DFT results

With MEAM (force field), we obtain for Fe3Co2Mn (P-3m1, #164) (biaxially strained by +2% in the (10-10) plane) a total energy per atom referenced to zero strain of 8.839 meV atom⁻¹ and an average of the two in-plane principal stresses (tension taken as positive) of 5.889 GPa.